DFT results

DFT (r2SCAN) predicts that H$_{6}$OsSr$_{2}$ (space group Fm$\bar{3}$m, cubic) has a mass per unit volume of 5.58 g/cm3 and an E$_{coh}$ per atom of 3.55 eV per atom.